{"formula": "TS2 for cleavage of the Al–N bond of the AlN model cluster AlCl2(H2O)-NH2 by HBr in water", "case": "3 further explicit waters, etchant at 1 mol/L, its parts already together, a path on which the metal first binds the new group; at this point: Al-N breaks and H transfer", "xc": "ωB97M-V/SMD//B3LYP-D4", "Al–N(leaving group) Wiberg bond index": 0.11, "intrinsic atomic orbital (IAO) charge on the Al center [e]": 1.03, "charge of the departing N atom in the intrinsic atomic orbital basis [e]": -0.83}
{"formula": "TS2 for cleavage of the Al–N bond of the AlN model cluster AlCl2(H2O)-NHAl(OH)2(H2O) by H3PO4 in water", "case": "3 further explicit waters, etchant at 1 mol/L, a path on which the metal first binds the new group; at this point: Al-N breaks", "xc": "ωB97M-V/SMD//B3LYP-D4", "Al–N(leaving group) Wiberg bond index": 0.08, "intrinsic atomic orbital (IAO) charge on the Al center [e]": 1.22, "charge of the departing N atom in the intrinsic atomic orbital basis [e]": -1.07}